Simulation summary

Ir/Ir via interface, fcc (001) on both sides, with 6.8 Cl atoms/nm² at the interface, stacking from bottom to top, close-packed rows parallel | RPBE (remark: the same calculation in r2SCAN missed its lab check; an idealized interface; a lower structure may exist) | work of separation along the weakest cleavage plane: 1.13 J m⁻²
rutile TiO2 with 1 Al for Ti and 1 interstitial H in 8 formula units, lowest arrangement found, (110) film clamped to the lattice of RuO2, space group P1 | DD-PBE0 on r2SCAN+rVV10 geometries (remark: not checked against measurements) | computed band gap: 3.5 eV
gas-phase reaction Al(iPr-amd)I2 → Al(CH3)I2 + CH3CH(CH3)NC(CH3)NCHCH3, iPr-amd: N,N'-diisopropylacetamidinate | PBE0-D3(BJ) (remark: not checked against measurements) | ΔH_298K of reaction: 298.0 kJ mol⁻¹ | entropy change of the reaction at 298 K and 1 bar: 225 J/(mol K)
TaSe3 (P21/m), r2SCAN structure, axes b < a < c | r2SCAN + spin-orbit coupling + Boltzmann transport with a constant mean free path (remark: the same calculation in r2SCAN missed its lab check; without dispersion, so weakly bound layers or chains may lie too far apart; its Fermi surface is small, so slight doping could change this greatly; the mean Hall coefficient's sign depends on the scattering that is assumed; so anisotropic that a polycrystal's value can lie far from the mean) | directional mean of the ordinary Hall coefficient for ω_cτ ≪ 1 at 295 K (R_H < 0 for electrons): 46.0 ×10⁻¹⁰ m³/C
CH4/MgO(100), clean surface, molecular adsorption, coverage 0.71 nm⁻² | r2SCAN+rVV10 | sum of the net atomic Bader charges over the adsorbate: -0.03 e | E_vac(after adsorption) − E_vac(before adsorption): -0.05 eV
amorphous phase of In-Ga-Zn-O with 1:4:1 cation stoichiometry, In atom (neighbours O at 2.09, 2.09, 2.14, 2.25 and 2.41 Å; nearest metal Ga at 3.13 Å; 4.89 Å from the defect) at an O vacancy (charge +1; the missing O was bonded to 3 Ga; nearest metals Ga at 1.8 Å, Ga at 2.0 Å, Ga at 2.2 Å, Zn at 2.9 Å and Ga at 2.9 Å) | r2SCAN (remark: a learned potential made the glass; it may ionize in a larger cell; this form is never the stable one in HSE06) | site-projected s spin magnetisation (PAW sphere): 0.003 electrons | p contribution to the atom's net spin in its projector augmented-wave (PAW) sphere: 0.000 electrons | on-site d spin population (PAW sphere): 0.000 electrons
bare Ru(0001), ordered monolayer of the sulfonic acid C8H18O3S (R-SO3H → RSO3* + ½ H2, R = octyl) | BEEF-vdW on rev-vdW-DF2 geometries (remark: this kind of calculation missed its lab check) | most favourable monolayer density in terms of energy per molecule (of 3.17, 3.97 and 4.54): 3.97 molecules/nm²
bare Cu(111), reaction HfCp(NMe2)3 → Hf(C5H5)(NMe2)2* + NMe2* (HfCp(NMe2)3 = (cyclopentadienyl)tris(dimethylamido)hafnium) at a full inhibitor layer of 1,3-dimethylimidazol-2-ylidene (bound by IMe → C5H7N2* + ½ H2; 3.4 per nm²), 1.48 nm² cell | optB88-vdW//r2SCAN+rVV10 (remark: not checked against measurements; a surface atom is drawn up, over an unknown barrier; from a constrained structure, not a true saddle) | transition-state energy referenced to the reactants at infinite separation: 2.13 eV | activation barrier from the adsorbed state: 3.15 eV | shift of the transition-state energy by the inhibitor, inhibited less uninhibited surface, each at its best site: 2.52 eV